First-principles data

Compound & Space group & System & Functional & Remark & Result \\
\hline
ordered HfSe$_{0.5}$Te$_{1.5}$ & P$\bar{3}$m1 & neutral Li in an interstitial position, 36-atom cell, from the pure elements & r2SCAN+D3(BJ) & - & E$_{f}$ -1.5 eV \\
rock-salt indium monophosphide & Fm$\bar{3}$m & substitutional Te impurity at the In site, 1 in 27 & EV93 & doubtful & D(E) averaged from about 0.4 eV below to about 0.4 eV above E$_{F}$ 0.370 states/eV per atom \\